Simulation summary

1. Cu2ZnSiTeSe3 (space group #8): r2SCAN with spin-orbit coupling conduction-band-edge spin splitting calculated with r²SCAN 4 meV, linear-in-k spin-splitting parameter of the conduction band edge from r²SCAN 0.39 eV Å, Rashba-like share of the spin pattern at the bottom of the conduction band (r2SCAN meta-GGA) 89 %, r²SCAN single-axis weight of the spin polarisation at the bottom of the conduction band 78 %, overall single-axis fraction of the CBM spin texture (r2SCAN) 78 %, valley splitting energy at the top of the valence band with the r2SCAN meta-GGA 0.000 meV